Compound	Space group	Theory	Result
In$_5$P$_2$AsBi$_2$	Cm	PET-OMAD-S (machine-learned potential)	arithmetic mean of the Voigt and Reuss shear moduli 19.86 GPa; Hill Young's modulus E$_H$ 52.20 GPa; Poisson's ratio (Voigt–Reuss–Hill average) 0.314; longitudinal sound velocity v$_l$ (polycrystalline) 3.444 km/s; polycrystalline transverse sound velocity 1.793 km/s; Debye temperature (elastic) 191.5 K
Zn$_2$HgS$_2$Se	Imm2	Stillinger-Weber (force field)	arithmetic mean of the Voigt and Reuss shear moduli 23.36 GPa; Hill Young's modulus E$_H$ 63.32 GPa
AlGaInN$_3$	Cc	MACE-MPA-0 (machine-learned potential)	arithmetic mean of the Voigt and Reuss shear moduli 86.24 GPa; Hill Young's modulus E$_H$ 219.8 GPa; Γ-point frequency of the computational cell's topmost phonon branch 682.5 cm⁻¹; E$_{rel}$ (reference: Cm ordering, 71% unlike pairs) 0.387 meV/atom; Poisson's ratio (Voigt–Reuss–Hill average) 0.274; empirical-model Hv 13.02 GPa
Ge$_7$C	P$\bar{4}$3m	MACE-MPA-0 (machine-learned potential)	arithmetic mean of the Voigt and Reuss shear moduli 29.01 GPa; Hill Young's modulus E$_H$ 77.47 GPa; C11 104.7 GPa; C12 65.19 GPa; C44 37.50 GPa; Poisson's ratio (Voigt–Reuss–Hill average) 0.335
AlGa$_4$N$_5$	I$\bar{4}$	MACE-MPA-0 (machine-learned potential)	arithmetic mean of the Voigt and Reuss shear moduli 99.18 GPa; Hill Young's modulus E$_H$ 245.7 GPa; C11 263.2 GPa; C12 86.04 GPa; C13 121.3 GPa; C33 225.7 GPa
Pt4CuAl10	I4/mmm	SevenNet-l3i5 (machine-learned potential)	arithmetic mean of the Voigt and Reuss shear moduli 16.47 GPa; Hill Young's modulus E$_H$ 47.16 GPa; C11 141.3 GPa; C12 92.24 GPa; C13 108.3 GPa; C33 132.0 GPa
TaNbN2	P3m1	SevenNet-0 (machine-learned potential)	arithmetic mean of the Voigt and Reuss shear moduli 48.25 GPa; Hill Young's modulus E$_H$ 134.4 GPa; C11 262.2 GPa; C12 155.9 GPa; C13 163.0 GPa; C33 456.8 GPa
Li3PSeS3	Aem2	MACE-MPA-0+D3(BJ) (machine-learned potential)	arithmetic mean of the Voigt and Reuss shear moduli 11.88 GPa; Hill Young's modulus E$_H$ 32.08 GPa; Γ-point frequency of the computational cell's topmost phonon branch 525.3 cm⁻¹; energy relative to the Cm ordering -2.025 meV/atom